Simulation summary

[TASK on r2SCAN geometries] Ce_Mg-doped MgZnO₂ (Pmc21) at 6.25% site fraction, 1.3×10²¹ Ce/cm³, ordered-alloy model without spin-orbit coupling, periodic arrangement of neutral dopant atoms, undoped bulk r2SCAN cell dimensions (remark: not checked against measurements): mean energy of the majority-spin Ce d level in the conduction band (above the valence band edge) = 7.02 eV, bottom of the majority-spin Ce d level in the conduction band (above the valence band edge) = 6.93 eV, top of the majority-spin Ce d level in the conduction band (above the valence band edge) = 7.21 eV, filling of the majority-spin Ce d level in the conduction band = 0.0 %, share on Ce of the majority-spin Ce d level in the conduction band = 55 %